C2CsCu (P42/mmc, no. 131) | PET-MAD-S 1.6 (machine-learned potential) | ΔHf 0.17 eV atom⁻¹
AsLiSr (P63/mmc, no. 194) | HSE | ΔHf -1.15 eV atom⁻¹
CuGdO2 (P63/mmc, no. 194) | GGA-PBEsol | ΔHf -2.34 eV atom⁻¹
CuGaV2 (P4/mmm, no. 123) | AM05 | ΔHf -0.16 eV atom⁻¹
Rb2TeBr4 (I4/mmm) | HSE | ΔHf -1.29 eV atom⁻¹
CaMgHgF6 (Imm2) | TM | ΔHf -3.00 eV atom⁻¹
In2P2S2Se3Te3 (P1, no. 1) | r²SCAN | ΔHf -0.28 eV atom⁻¹
CdTa2O6 (Imm2) | N12 (remark: doubtful: it includes the strain energy of another functional's geometry) | ΔHf -2.42 eV atom⁻¹